formula  system  method  remark  ΔΦ_B,n (> 0 when the effective work function increases) [eV]
Si on Ti's site in a stack of amorphous HfO2 between TiN(001) electrodes  at interface 1, in the electrode monolayer next to the oxide, with 5 N–defect and 1 O–defect bonds, 8.6×10¹³ cm⁻²  r2SCAN  one site in one model; only its sign was checked against measurements  -0.08
C_N in an amorphous HfO2/amorphous SiO2 stack between TiN(001) electrodes with 1.7 excess O per nm²  in the electrode's outer plane at interface 1 (with the amorphous HfO2), at a site bonded to 5 Ti, 8.6×10¹³ per cm²  HSE06  one site in one model; only its sign was checked against measurements  -0.01
interstitial F in a TiN(001)/a-Ta2O5/TiN(001) stack with an excess of 5.2 O per nm²  d = 2.0 Å from the electrode's outermost plane, interface 1, 8.6×10¹³ cm^-2  HSE06  one site in one model; only its sign was checked against measurements  0.17
F_O in the Ru(0001)/a-Al2O3/Ru(0001) stack  in a-Al2O3, 4.3 Å from the outermost atomic plane of the electrode at interface 1, coordinated by 3 Al, 10.5×10¹³ cm⁻²  HSE06  one site in one model; another form of the defect shifts it differently; run without spin; only its sign was checked against measurements  -1.07